Simulation summary

crystal	system	theory	remark	NQCC C_Q for ¹⁷O [MHz]
a-InGaZnO₄ cooled at a rate of 270 × 10¹² K/s	O atom (bonded to 1 In and 2 Ga at 1.88 to 2.15 Å), sample 4, generated by quenching, no defect introduced	HSE06 on r²SCAN geometries	such values missed their lab check; a learned potential made the glass; the sign means little, as η is near 1	5.50